| formula | space group | functional | result |
|---|---|---|---|
| monoclinic KInP$_2$O$_7$ (potassium indium diphosphate) | P2$_1$/c | DFT-r2SCAN | electron effective mass m$_e$* along the b direction 0.46 m0; electron effective mass along [10$\bar{1}$] 0.57 m0; electron effective mass at 7° from [101] 0.60 m0 |
| triclinic Ag$_3$CoCl$_2$F$_6$ | P$\bar{1}$ | r2SCAN+U | electron effective mass at 5° from [1$\bar{1}$1] 1.4 m0; electron effective mass at 5° from [1$\bar{1}$$\bar{1}$] 8.6 m0; electron effective mass at 26° from [11$\bar{1}$] 14 m0 |
| triclinic C$_{18}$H$_{24}$N$_2$O$_{10}$S$_2$ | P$\bar{1}$ | r2SCAN+rVV10 | electron mass parallel to the a-axis 1.6 m0; effective electron mass along a direction 9° from [010] 21 m0 |
| monoclinic KRaTaS$_4$ | P2$_1$/m | r2SCAN+rVV10 | electron effective mass m$_e$* along the b direction 0.74 m0; effective mass m$_n$* for electrons 9° away from the c axis 1.5 m0; electron effective mass at 9° from the normal to the bc plane 3.9 m0 |